DFT results

At the DFT (PBEsol) level, Ga-substituted Al0.75Sc0.25N in the layered hexagonal phase, kept flat, with Ga at 8.33% cation-site occupancy (clamped to the wurtzite phase's (0001) plane at -1% biaxial strain, one quasi-random Al32Sc12Ga4N48 cell) (remark: not checked against measurements) shows an energy difference from the wurtzite film, E − E_film(wurtzite) of 339.5 meV per formula unit.

According to r2SCAN+rVV10, layered hexagonal (held flat) AlN with Y on 16.7% of the cation sites (clamped to the wurtzite phase's (0001) plane at -3% biaxial strain, one quasi-random Al40Y8N48 cell) (remark: not checked against measurements) has an energy difference from the wurtzite film, E − E_film(wurtzite) of 565.6 meV per formula unit.

According to DFT (PBEsol), Sc-substituted AlN in the layered hexagonal phase, kept flat, with Sc at 41.7% cation-site occupancy (clamped to the wurtzite phase's (0001) plane at 0% biaxial strain, one quasi-random Al28Sc20N48 cell) (remark: not checked against measurements) has an energy difference from the wurtzite film, E − E_film(wurtzite) of 121.9 meV per formula unit.

At the DFT (r2SCAN) level, Sc-substituted GaN in the layered hexagonal phase, kept flat, with Sc at 25% cation-site occupancy (clamped to the wurtzite phase's (0001) plane at +3% biaxial strain, one quasi-random Ga36Sc12N48 cell) (remark: not checked against measurements) shows an energy difference from the wurtzite film, E − E_film(wurtzite) of 245.4 meV per formula unit.

At the DFT (LDA) level, layered hexagonal (held flat) GaN with La on 8.33% of the cation sites (clamped to the wurtzite phase's (0001) plane at +3% biaxial strain, one quasi-random Ga44La4N48 cell) (remark: not checked against measurements) shows an energy difference from the wurtzite film, E − E_film(wurtzite) of 384.9 meV per formula unit.

According to HSE06 on r2SCAN+rVV10 geometries, the flat-layered hexagonal phase of AlN, with out-of-plane buckling not allowed (clamped to the wurtzite phase's (0001) plane at +2% biaxial strain) (remark: not checked against measurements) has an energy difference from the wurtzite film, E − E_film(wurtzite) of 280.7 meV per formula unit.

At the r2SCAN+rVV10 level, Y-substituted GaN in the layered hexagonal phase, kept flat, with Y at 33.3% cation-site occupancy (clamped to the wurtzite phase's (0001) plane at -2% biaxial strain, one quasi-random Ga32Y16N48 cell) (remark: not checked against measurements) shows an energy difference from the wurtzite film, E − E_film(wurtzite) of 401.7 meV per formula unit.

At the HSE06 on r2SCAN+rVV10 geometries level, Mg-Ta co-doped h-BN-like AlN (16.7% Mg, 8.33% Ta of cation sites), constrained to be planar (clamped to the wurtzite phase's (0001) plane at +3% biaxial strain, one quasi-random Al36Mg8Ta4N48 cell) (remark: not checked against measurements) shows an energy difference from the wurtzite film, E − E_film(wurtzite) of 124.4 meV per formula unit.

According to HSE06 on r2SCAN+rVV10 geometries, Mg-substituted ZnO in the layered hexagonal phase, kept flat, with Mg at 16.7% cation-site occupancy (clamped to the wurtzite phase's (0001) plane at +3% biaxial strain, one quasi-random Zn40Mg8O48 cell) (remark: not checked against measurements) has an energy difference from the wurtzite film, E − E_film(wurtzite) of 121.7 meV per formula unit.

At the DFT (PBEsol) level, layered hexagonal (held flat) AlN with Sc on 27.1% of the cation sites (clamped to the wurtzite phase's (0001) plane at -1% biaxial strain, one quasi-random Al35Sc13N48 cell) (remark: not checked against measurements) shows an energy difference from the wurtzite film, E − E_film(wurtzite) of 303.5 meV per formula unit.

At the DFT (PBEsol) level, Sc-substituted GaN in the layered hexagonal phase, kept flat, with Sc at 8.33% cation-site occupancy (clamped to the wurtzite phase's (0001) plane at +1% biaxial strain, one quasi-random Ga44Sc4N48 cell) (remark: not checked against measurements) shows an energy difference from the wurtzite film, E − E_film(wurtzite) of 438.9 meV per formula unit.

According to DFT (PBEsol), layered hexagonal (held flat) Al0.75Sc0.25N with La on 16.7% of the cation sites (clamped to the wurtzite phase's (0001) plane at +1% biaxial strain, one quasi-random Al28Sc12La8N48 cell) (remark: not checked against measurements) has an energy difference from the wurtzite film, E − E_film(wurtzite) of 226.5 meV per formula unit.